Simulation summary

orthorhombic CsNa2Bi (Pmmn) was studied in DFT (PBEsol), where its V/N equals 39.9 Å³/atom.